Simulation summary

| formula | space group | case | method | remark | maximum zone-center phonon frequency (no LO-TO splitting) [cm^-1] |
|---|---|---|---|---|---|
| LiHS | Ama2 | - | PET-OMAD-S (machine-learned potential) | without LO-TO splitting | 2506 |
| ZnCd2SeTe2 | I-4m2 | under +2.4% shear between [001] and [100] | DFT-r2SCAN | without LO-TO splitting | 185 |
| B4P2AsSb | P-4m2 | - | DFT-HSE06 | without LO-TO splitting | 772 |
| BaMgAsBr | P4/nmm | - | DFT-HSE06 | without LO-TO splitting | 270 |
| Sr6SnPbNF | F-43m | on the lattice of Ca6SnPbNF | SevenNet-0 (machine-learned potential) | without LO-TO splitting | 417 |
| F | Fmmm | under an applied pressure of 3 GPa | PBEsol+D3 | without LO-TO splitting | 989 |
| Lu2TiO5 | C2/c | - | DFT-r2SCAN | without LO-TO splitting | 719 |
| TaK2SBr5 | I4mm | - | PET-OMat-S+D3(BJ) (machine-learned potential) | without LO-TO splitting | 468 |
| InSeH | P-1 | - | rVV10 | without LO-TO splitting | 4171 |
| La2PdCu | P4/mmm | - | optB88-vdW | without LO-TO splitting | 119 |
| AgTlI2 | I4/mcm | - | DFT-PBEsol | without LO-TO splitting | 137 |
| In2BSb3 | P3m1 | - | DFT-r2SCAN | without LO-TO splitting | 543 |